Crystal & System & Functional & Remark & Result \\
\hline
reaction Ru(C6H6)(chd)* → Ru(C6H6)* + chd* on Ru(0001) precovered with 5.0 O per nm² & 1.59 nm² cell, chd: 1,3-cyclohexadiene & harmonic transition-state theory on RPBE//rev-vdW-DF2 & the path may rise further; only an estimate, as no saddle converged; may be too fast, as any rise to the separated fragments isn't counted; the reactant is unbound in this method, so this means little & log₁₀ of the forward rate constant k$_f$ (s⁻¹) at 200 °C -1.5; log₁₀ of the forward rate constant k$_f$ (s⁻¹) at 300 °C 0.9; log₁₀ of the forward rate constant k$_f$ (s⁻¹) at 400 °C 2.5 \\
AlH(CH$_3$)Cl* → AlHCl* + CH$_3$* on Al/Co-terminated CoAl(110) & - & harmonic transition-state theory on optB88-vdW//rev-vdW-DF2 & the same calculation in rev-vdW-DF2 missed its lab check on barriers; no saddle, as the path falls straight to the products & log₁₀ of the forward rate constant k$_f$ (s⁻¹) at 200 °C 9.1; log₁₀ of the forward rate constant k$_f$ (s⁻¹) at 300 °C 9.7; log₁₀ of the forward rate constant k$_f$ (s⁻¹) at 400 °C 10.0; log10 of the reverse rate coefficient in s⁻¹ per surface site at 300 °C, for unit coverages of the reacting species 8.9; log10 of the reaction probability per gas-surface collision at 300 °C 0.0 \\
reaction Hf(N(CH3)2)* → Hf(CH3NCH2)* + H* on Hf/N-terminated HfN(100) & - & harmonic transition-state theory on RPBE//rev-vdW-DF2 & the program warned about an electronic state; the barrier may be too low, as DFT didn't follow the whole path & log₁₀ of the forward rate constant k$_f$ (s⁻¹) at 200 °C 8.3; log₁₀ of the forward rate constant k$_f$ (s⁻¹) at 300 °C 9.1; log₁₀ of the forward rate constant k$_f$ (s⁻¹) at 400 °C 9.6; log10 of the reverse rate coefficient in s⁻¹ per surface site at 300 °C, for unit coverages of the reacting species 6.2 \\
dissociation of adsorbed N$_2$H$_4$ into adsorbed NH$_2$NH and H on Mo/N-terminated β-Mo$_2$N(001) & - & harmonic transition-state theory on RPBE//rev-vdW-DF2 & - & log₁₀ of the forward rate constant k$_f$ (s⁻¹) at 200 °C 8.0; log₁₀ of the forward rate constant k$_f$ (s⁻¹) at 300 °C 8.9; log₁₀ of the forward rate constant k$_f$ (s⁻¹) at 400 °C 9.5; log10 of the reverse rate coefficient in s⁻¹ per surface site at 300 °C, for unit coverages of the reacting species 3.2; log10 of the reaction probability per gas-surface collision at 300 °C -1.7 \\
reaction Mo(CH3NCH2)(N(CH3)2)* → Mo(N(CH3)2)* + CH3NCH2* on Si-terminated tetragonal MoSi2(112) & - & harmonic transition-state theory on r2SCAN+rVV10//rev-vdW-DF2 & the same calculation in rev-vdW-DF2 missed its lab check on barriers & log₁₀ of the forward rate constant k$_f$ (s⁻¹) at 200 °C -0.2; log₁₀ of the forward rate constant k$_f$ (s⁻¹) at 300 °C 2.3; log₁₀ of the forward rate constant k$_f$ (s⁻¹) at 400 °C 4.1; log10 of the reverse rate coefficient in s⁻¹ per surface site at 300 °C, for unit coverages of the reacting species 6.0 \\
CH$_3$C + O → CH$_2$C + OH reaction with all species adsorbed on Co(0001) & - & harmonic transition-state theory on r2SCAN+rVV10//rev-vdW-DF2 & the same calculation in rev-vdW-DF2 missed its lab check on barriers & base-10 logarithm of the per-site forward rate constant in s⁻¹ at 200 °C and unit coverages 1.7; base-10 logarithm of the per-site forward rate constant in s⁻¹ at 300 °C and unit coverages 3.6; base-10 logarithm of the per-site forward rate constant in s⁻¹ at 400 °C and unit coverages 4.9; log10 of the reverse rate coefficient in s⁻¹ per surface site at 300 °C, for unit coverages of the reacting species 5.3 \\
decomposition of chemisorbed or physisorbed CH$_3$C(CH)NCHCHN to surface-bound CH$_3$C(C)NCHCHN and H on Al/Ni-terminated NiAl(110) & - & harmonic transition-state theory on rev-vdW-DF2 & this method missed its lab check on barriers & log₁₀ of the forward rate constant k$_f$ (s⁻¹) at 200 °C 5.5; log₁₀ of the forward rate constant k$_f$ (s⁻¹) at 300 °C 6.8; log₁₀ of the forward rate constant k$_f$ (s⁻¹) at 400 °C 7.7; log10 of the reverse rate coefficient in s⁻¹ per surface site at 300 °C, for unit coverages of the reacting species 8.2 \\
reaction Al(CH3CH(CH3)O)(N(CH3)2)2* → Al(N(CH3)2)2* + CH3CH(CH3)O* on Al-terminated Al3Ti(110) & - & harmonic transition-state theory on rev-vdW-DF2 & this method missed its lab check on barriers & log₁₀ of the forward rate constant k$_f$ (s⁻¹) at 200 °C 6.3; log₁₀ of the forward rate constant k$_f$ (s⁻¹) at 300 °C 7.6; log₁₀ of the forward rate constant k$_f$ (s⁻¹) at 400 °C 8.4; log10 of the reverse rate coefficient in s⁻¹ per surface site at 300 °C, for unit coverages of the reacting species 6.1; log10 of the reaction probability per gas-surface collision at 300 °C 0.0 \\
SiClF$_2$* → SiF$_2$* + Cl* on the Si-terminated CoSi$_2$(111) surface & - & harmonic transition-state theory on rev-vdW-DF2 & this method missed its lab check on barriers & log₁₀ of the forward rate constant k$_f$ (s⁻¹) at 200 °C 8.1; log₁₀ of the forward rate constant k$_f$ (s⁻¹) at 300 °C 8.9; log₁₀ of the forward rate constant k$_f$ (s⁻¹) at 400 °C 9.5; log10 of the reverse rate coefficient in s⁻¹ per surface site at 300 °C, for unit coverages of the reacting species 11.0 \\
PH* dissociation to H* and P* on δ-Ni$_2$Si(100) with Ni termination (indexed with b < a < c) & - & harmonic transition-state theory on RPBE//rev-vdW-DF2 & - & log₁₀ of the forward rate constant k$_f$ (s⁻¹) at 200 °C 13.0; log₁₀ of the forward rate constant k$_f$ (s⁻¹) at 300 °C 13.1; log₁₀ of the forward rate constant k$_f$ (s⁻¹) at 400 °C 13.1 \\
CH$_3$CH$_2$CH$_2$C* dissociation to CH$_3$CH$_2$CHC* + H* at the (211) surface of iridium & - & harmonic transition-state theory on RPBE//rev-vdW-DF2 & - & log₁₀ of the forward rate constant k$_f$ (s⁻¹) at 200 °C 8.3; log₁₀ of the forward rate constant k$_f$ (s⁻¹) at 300 °C 9.1; log₁₀ of the forward rate constant k$_f$ (s⁻¹) at 400 °C 9.7; log10 of the reverse rate coefficient in s⁻¹ per surface site at 300 °C, for unit coverages of the reacting species 6.4 \\
surface reaction CHCHCCHCH_ads → CHCHCCH_ads + CH_ads over Cu(111) & - & harmonic transition-state theory on optB88-vdW//rev-vdW-DF2 & the same calculation in rev-vdW-DF2 missed its lab check on barriers & log₁₀ of the forward rate constant k$_f$ (s⁻¹) at 200 °C -8.4; log₁₀ of the forward rate constant k$_f$ (s⁻¹) at 300 °C -4.6; log₁₀ of the forward rate constant k$_f$ (s⁻¹) at 400 °C -1.9; log10 of the reverse rate coefficient in s⁻¹ per surface site at 300 °C, for unit coverages of the reacting species 7.8 \\
reaction Cu(dmap)2* → Cu(dmap)* + dmap* on Al-terminated θ-CuAl2(001) precovered with 5.5 CH3 per nm² & 1.83 nm² cell, dmap: 1-dimethylamino-2-propoxide & harmonic transition-state theory on rev-vdW-DF2 & this method missed its lab check on clean surfaces' barriers; the surface itself rearranges; the layer rearranges into a higher form than its reference, and a lower one may exist; may be too fast, as any rise to the separated fragments isn't counted & log₁₀ of the forward rate constant k$_f$ (s⁻¹) at 200 °C 10.6; log₁₀ of the forward rate constant k$_f$ (s⁻¹) at 300 °C 11.0; log₁₀ of the forward rate constant k$_f$ (s⁻¹) at 400 °C 11.2; log10 of the reactive sticking probability at 300 °C, assuming no blocking by the layer 0.0 \\
reaction Rh(hfac)* + O* → Rh(CF3C(O)CC(CF3)O)* + OH* on Rh(211) & hfac: hexafluoroacetylacetonate & harmonic transition-state theory on rev-vdW-DF2 & this method missed its lab check on barriers & base-10 logarithm of the per-site forward rate constant in s⁻¹ at 200 °C and unit coverages -6.5; base-10 logarithm of the per-site forward rate constant in s⁻¹ at 300 °C and unit coverages -3.1; base-10 logarithm of the per-site forward rate constant in s⁻¹ at 400 °C and unit coverages -0.6; log10 of the reverse rate coefficient in s⁻¹ per surface site at 300 °C, for unit coverages of the reacting species -4.5 \\
the reaction Pt(CH3)2* → Pt(CH2)(CH3)* + H* on Si-terminated PtSi(011) (axes b < a < c) & - & harmonic transition-state theory on r2SCAN+rVV10//rev-vdW-DF2 & the same calculation in rev-vdW-DF2 missed its lab check on barriers; a pose with a barely broken bond is lower & log₁₀ of the forward rate constant k$_f$ (s⁻¹) at 200 °C -3.8; log₁₀ of the forward rate constant k$_f$ (s⁻¹) at 300 °C -1.0; log₁₀ of the forward rate constant k$_f$ (s⁻¹) at 400 °C 1.0 \\
ligand-loss step Rh(cyclo[CCHCHCHCH])(ad) → cyclo[CCHCHCHCH](ad) + Rh(ad) on the Al/Rh-terminated (110) facet of RhAl & - & harmonic transition-state theory on rev-vdW-DF2 & this method missed its lab check on barriers; the saddle has no imaginary mode on a rigid slab & log₁₀ of the forward rate constant k$_f$ (s⁻¹) at 200 °C 6.0; log₁₀ of the forward rate constant k$_f$ (s⁻¹) at 300 °C 7.2; log₁₀ of the forward rate constant k$_f$ (s⁻¹) at 400 °C 8.0; log10 of the reverse rate coefficient in s⁻¹ per surface site at 300 °C, for unit coverages of the reacting species 12.0 \\
the reaction Ti(N(CH3)2)2(C2H4)Cl* → Ti(N(CH3)2)2Cl* + C2H4* on Al-terminated γ-TiAl(110) & - & harmonic transition-state theory on rev-vdW-DF2 & this method missed its lab check on barriers; the program warned about an electronic state & log₁₀ of the forward rate constant k$_f$ (s⁻¹) at 200 °C 7.9; log₁₀ of the forward rate constant k$_f$ (s⁻¹) at 300 °C 9.0; log₁₀ of the forward rate constant k$_f$ (s⁻¹) at 400 °C 9.7; log10 of the reverse rate coefficient in s⁻¹ per surface site at 300 °C, for unit coverages of the reacting species 7.6 \\
elementary step W(CH$_2$)(CH$_3$)$_5$* + * → W(CH$_3$)$_5$* + CH$_2$* on tetragonal WSi$_2$(112) with Si termination & - & harmonic transition-state theory on optB88-vdW//rev-vdW-DF2 & the same calculation in rev-vdW-DF2 missed its lab check on barriers; the surface itself rearranges; the barrier may be far too high, as the path may not begin at the reactant's lowest pose; no saddle, as the path falls straight to the products & log₁₀ of the forward rate constant k$_f$ (s⁻¹) at 200 °C 6.3; log₁₀ of the forward rate constant k$_f$ (s⁻¹) at 300 °C 7.1; log₁₀ of the forward rate constant k$_f$ (s⁻¹) at 400 °C 7.6; log10 of the reverse rate coefficient in s⁻¹ per surface site at 300 °C, for unit coverages of the reacting species 6.5 \\
reaction NH2* + NH* → NH3* + N* on N-terminated ε-TaN(10-11) & - & harmonic transition-state theory on optB88-vdW//rev-vdW-DF2 & the same calculation in rev-vdW-DF2 missed its lab check on barriers & base-10 logarithm of the per-site forward rate constant in s⁻¹ at 200 °C and unit coverages -1.6; base-10 logarithm of the per-site forward rate constant in s⁻¹ at 300 °C and unit coverages 0.9; base-10 logarithm of the per-site forward rate constant in s⁻¹ at 400 °C and unit coverages 2.7; log10 of the reverse rate coefficient in s⁻¹ per surface site at 300 °C, for unit coverages of the reacting species 10.7 \\
MoF$_6$ + Zn → MoF$_5$ + ZnF reaction with all species adsorbed on Mo(110) & - & harmonic transition-state theory on optB88-vdW//rev-vdW-DF2 & the same calculation in rev-vdW-DF2 missed its lab check on barriers; an adsorbed state has a lower form, perhaps behind a barrier; only an estimate, as no saddle converged; further bonds break past the saddle & base-10 logarithm of the per-site forward rate constant in s⁻¹ at 200 °C and unit coverages 8.1; base-10 logarithm of the per-site forward rate constant in s⁻¹ at 300 °C and unit coverages 9.1; base-10 logarithm of the per-site forward rate constant in s⁻¹ at 400 °C and unit coverages 9.9 \\
the reaction TaH3(Cp)* → TaH2(Cp)* + H* on Si-terminated TaSi2(10-12) & - & harmonic transition-state theory on RPBE//rev-vdW-DF2 & the surface itself rearranges & log₁₀ of the forward rate constant k$_f$ (s⁻¹) at 200 °C 10.7; log₁₀ of the forward rate constant k$_f$ (s⁻¹) at 300 °C 11.2; log₁₀ of the forward rate constant k$_f$ (s⁻¹) at 400 °C 11.5; log10 of the reverse rate coefficient in s⁻¹ per surface site at 300 °C, for unit coverages of the reacting species 5.7 \\
decomposition of chemisorbed or physisorbed SiClN(CH$_3$)$_2$ to surface-bound SiN(CH$_3$)$_2$ and Cl on Ni/Si-terminated NiSi(111) & - & harmonic transition-state theory on r2SCAN+rVV10//rev-vdW-DF2 & the same calculation in rev-vdW-DF2 missed its lab check on barriers; the surface itself rearranges & log₁₀ of the forward rate constant k$_f$ (s⁻¹) at 200 °C 6.2; log₁₀ of the forward rate constant k$_f$ (s⁻¹) at 300 °C 7.4; log₁₀ of the forward rate constant k$_f$ (s⁻¹) at 400 °C 8.2 \\
elementary step NH$_3$* + * → NH$_2$* + H* on C54-TiSi$_2$(111) with Si termination & - & harmonic transition-state theory on rev-vdW-DF2 & this method missed its lab check on barriers & log₁₀ of the forward rate constant k$_f$ (s⁻¹) at 200 °C 4.4; log₁₀ of the forward rate constant k$_f$ (s⁻¹) at 300 °C 5.7; log₁₀ of the forward rate constant k$_f$ (s⁻¹) at 400 °C 6.7; log10 of the reverse rate coefficient in s⁻¹ per surface site at 300 °C, for unit coverages of the reacting species 2.1; log10 of the reaction probability per gas-surface collision at 300 °C -4.9 \\
decomposition of chemisorbed or physisorbed Ti(NH$_3$)Br to surface-bound Ti(NH$_2$)Br and H on N/Ti-terminated TiN(100) & - & harmonic transition-state theory on RPBE//rev-vdW-DF2 & - & log₁₀ of the forward rate constant k$_f$ (s⁻¹) at 200 °C 6.0; log₁₀ of the forward rate constant k$_f$ (s⁻¹) at 300 °C 7.0; log₁₀ of the forward rate constant k$_f$ (s⁻¹) at 400 °C 7.7; log10 of the reverse rate coefficient in s⁻¹ per surface site at 300 °C, for unit coverages of the reacting species 0.9 \\